Simulation summary

Q: What does r²SCAN on r²SCAN+rVV10 geometries give for a C atom (bonded to 3 H and O; C-O 1.44 Å) of intact adsorbed SiPh(OMe)3 on amorphous Al2O3 with 7.2 OH per nm² (coverage 0.45 per nm²) (remark: one small patch, and a learned potential made the glass; the surface is metastable, as it has a lower form)?
A: The ground-state QTAIM charge of C is 0.45 e, the atoms-in-molecules (AIM) charge on C with the core vacancy present and its charge counted is -0.56 e and the adsorbate's uptake of Bader electrons in response to core ionisation (overstates the charge transfer) is 0.06.

Task: estimate the transition-state theory with Eckart tunneling on ωB97M-V//ωB97X-D3(BJ) result for the gas-phase conversion of SiBr(NH₂)₃ to Si(NH₂)₄ via protonolysis by NH₃ with release of HBr (remark: this method missed its lab check on rates).
Answer: log₁₀ of the second-order rate constant (cm³ molecule⁻¹ s⁻¹) in the infinite-pressure limit at 100 °C -21.5, log₁₀ of the second-order rate constant (cm³ molecule⁻¹ s⁻¹) in the infinite-pressure limit at 200 °C -19.9, log₁₀ of the second-order rate constant (cm³ molecule⁻¹ s⁻¹) in the infinite-pressure limit at 300 °C -18.8 and log₁₀ of the second-order rate constant (cm³ molecule⁻¹ s⁻¹) in the infinite-pressure limit at 400 °C -18.1

Q: What does hybrid DFT (HSE06) give for an O vacancy close to the o-Hf₀.₅Zr₀.₅O₂(100)/a-SiO₂ heterointerface (0.3 Å into the orthorhombic Hf0.5Zr0.5O2 from interface 2, total charge 0, reaction: the O vacancy + H2 → 2 H on its cations) (remark: one path at one site in one model; an end point may not be fully relaxed; not checked against measurements)?
A: The activation energy of the forward reaction is 0.93 eV, the E_a,rev is 1.41 eV and the ΔE = E_final − E_initial is -0.49 eV.

Q: What does LAK on r²SCAN geometries give for an O atom (bonded to 3 In and 1 Zn; 3.80 Å from the defect) at an O vacancy with one H 3.6 Å away (charge -1; as H on metal; the missing O was bonded to 3 In and 1 Ga; the metals nearest to the vacant site are Zn at 1.5 Å, Ga at 1.6 Å, In at 2.5 Å, Zn at 2.8 Å and Zn at 3.5 Å) in amorphous In-Ga-Zn-O (In:Ga:Zn = 3:1:2) (remark: such values missed their lab check; a learned potential made the glass; it may ionize in a larger cell; metals trap two of the electrons, and in HSE06 such forms are almost never as stable as charge +1)?
A: The oxygen-17 quadrupolar coupling C_Q is -0.88 MHz.

Q: What does r²SCAN+rVV10 give for the band of the rock of SiH2 bonded to two Si (one mode per cell) at the reacting site before the step H* + H* → H2(g) (with both atoms from the first of two neighbouring top atoms that aren't dimerised (SiH-H and SiH-H); each site atom also has an outer H) on H-covered Si(001)-2×1 (2.4 nm² cell) (remark: less sure, as it couples to atoms that were held)?
A: The harmonic vibrational frequency is 381 cm-1 and the harmonic freq. (deuterated, H → D) is 302 cm-1.

Q: What does r²SCAN on HSE06 geometries give for the (Hf_{Si}–Al_{Si}) defect complex in beta-trisilicon tetranitride (charge 0, spin 1/2, about Cs symmetry, nucleus: Hf with 5 N at 1.97 to 2.78 Å, part of the defect, 2.02 Å from the atom with the most spin)?
A: The site spin magnetisation (Voronoi-cell integration) is -0.009 electrons.

Q: What does transition-state theory on r²SCAN+rVV10 give for the reaction Ca-O + NH3 → Ca-NH2 + H-O of one molecule with one Ca-O bond in CaMgSi₂O₆ in the amorphous state (one 2.44 Å bond picked as representative, attacked Ca with 5 O and leaving O with 1 Si + 1 Mg + 2 Ca at 90°/95°/123° to the bond) (remark: not checked against measurements; a learned potential made the glass; other bonds change too; the search is unsure in glasses with a metal; a higher saddle may lie on the way; no tunnelling or back reaction)?
A: The log₁₀ of the elementary-step rate constant in s⁻¹ once the molecule has reached the bond, at 400 °C is -0.4, the decadic logarithm of the rate in s⁻¹, normalised per bond, with the dissolved molecules in equilibrium with 1 bar of gas at 400 °C is -11.3, the log₁₀ of the elementary-step rate constant in s⁻¹ once the molecule has reached the bond, at 900 °C is 5.2 and the decadic logarithm of the rate in s⁻¹, normalised per bond, with the dissolved molecules in equilibrium with 1 bar of gas at 900 °C is -4.3.

Task: estimate the DFT (r2SCAN) result for interstitial H at the coincidence interface of Al-terminated θ-CuAl2(001) with Ta-terminated WC-type TaN(0001) (one solute atom per 1.08 nm², matched at 3:15 surface cells, rotated by 15°, TaN strained by 0.1% and -3.7%) (remark: not checked against measurements; an idealized interface, with no sites tried inside the TaN; the host has moments that may be an artifact; the conductor would break within itself first; the fracture surfaces are metastable).
Answer: E_seg^FS, interstitial solute from bulk CuAl₂ to the TaN fracture surface (negative = bound) -1.82 eV

Task: estimate the ωB97M-V/SMD//B3LYP-D4 result for the aqueous cleavage of the Si-O bond of Si(OH)2-O in the ring Si(OH)2O(SiH2O)3 (a cluster model of SiO2) by HF with HCl (3 further explicit waters, etchant at 1 mol/L, its parts already together, associative path) (remark: this method missed its lab check).
Answer: IM3 adduct electronic energy (vs. free reactants) -42.0 kJ/mol, electronic energy ΔE of transition state 4 (Si–O bond rupture) referenced to the free reactants -39.5 kJ/mol and E_el(product complex) − E_el(separated reactants) -66.0 kJ/mol

Task: estimate the optB88-vdW//rev-vdW-DF2 result for the reaction Mo((CH3)3CN)2(N(CH3)2)2(g) + 2 SiH3Cl(g) → MoSi2(s) + 2 (CH3)3CNH2(g) + 2 CH3NCH2(g) + H2(g) + 2 HCl(g) (remark: this method missed its lab check, putting depositions too far uphill).
Answer: E_elec(products) − E_elec(reactants) 1.37 eV, ΔG at 200 °C with each gas at 1 bar -1.18 eV, ΔG at 300 °C with each gas at 1 bar -1.71 eV and ΔG at 400 °C with each gas at 1 bar -2.23 eV

Q: What does HSE06//r²SCAN+rVV10 give for the reaction OH(surface) + 1/2 F2(g) → F(surface) + 1/2 O2(g) + 1/2 H2(g) on F-for-OH exchanged GaN(101̄0) at 4.1 per nm², with one OH on each top Ga and one H on each top N before the exchange (cell area 0.99 nm²) (remark: not checked against measurements)?
A: The integral reaction energy at this coverage, averaged from zero coverage is -0.57 eV.

Task: estimate the HSE06 on r²SCAN geometries result for an O atom (bonded to 1 Ga and 3 Zn at 1.87 to 2.13 Å) in amorphous In-Ga-Zn-O (In:Ga:Zn = 2:1:3) (quenched, defect-free, sample ID 5) (remark: such values missed their lab check; a learned potential made the glass).
Answer: oxygen-17 quadrupolar coupling C_Q -3.16 MHz